First-principles data

When Rb<sub>2</sub>Sn<sub>2</sub>SbBi (P3m1) is calculated with DFT (r2SCAN) (remark: doubtful: the gap is so narrow that the bands may be inverted), the electron effective mass is 0.17 electron masses.
We ran SCAN+rVV10 on NiSrBr<sub>6</sub> (R-3) and found that its electron effective mass is 1.58 electron masses.
When Ag2CdBr2I2 (P1) is calculated with DFT (PBEsol), the electron effective mass is 0.23 electron masses.
When Y<sub>2</sub>C<sub>3</sub>N<sub>6</sub> (C2/m) is calculated with SCAN, the electron effective mass is 0.80 electron masses.
When Cr<sub>2</sub>AgScO<sub>8</sub> (I-4m2) (at 8 gigapascals) is calculated with hybrid DFT (HSE06), the electron effective mass is 1.20 electron masses.
We ran r2SCAN+D3(BJ) on CBrAs (R3m) (-1% biaxial strain parallel to (0001)) (remark: doubtful) and found that its electron effective mass is 1.09 electron masses.
We ran r2SCAN+rVV10 on Sn<sub>2</sub>LaCsO<sub>6</sub> (P4/mmm) (uniaxially strained by -1% along [001]) and found that its electron effective mass is 0.21 electron masses.
We ran DFT (r2SCAN) on Zn<sub>2</sub>Mn<sub>2</sub>HgSTe<sub>4</sub> (P1) and found that its electron effective mass is 0.10 electron masses.